First-principles data

When In(Al) in ordered Ga0.75Al0.25Sb [Pm] (1 in 4) is calculated with SevenNet-0 (machine-learned potential), the energy of substitution is 0.22 eV.
We ran PET-OMAD-S (machine-learned potential) on Br(Se) (next to 2 In, 1 Sb and 1 Se) in InSbSe4 [P2/m] (1 in 16) (remark: doubtful: it includes the strain energy of another functional's geometry) and found that its energy of substitution is -1.13 eV.
When La(Y) in YMnCrSi2 [I-4m2] (1 in 5) is calculated with PBEsol, the energy of substitution is 0.57 eV.
When Cd substituting for Pd in TiPt9Pd2 [P4/mmm] (1 in 4) is calculated with PBEsol, the energy of substitution is -0.60 eV.
When Ir(Ru) in Zr2RuZn [P4/mmm] (1 in 8) is calculated with PBEsol, the energy of substitution is -0.40 eV.
When Cl(S) (next to 1 Li) in Li2ThTl2S4 [C2/m] (1 in 16) is calculated with r²SCAN, the energy of substitution is 0.57 eV.
When Si(N) (next to 4 In and 2 Sc) in YSc2In3N6 [Pmmm] (1 in 24) is calculated with HSE06, the energy of substitution is 5.18 eV.
We ran PET-OMat-S (machine-learned potential) on Hf(In) in In2GaAs2Sb [I-4m2] (1 in 10) and found that its energy of substitution is 0.26 eV.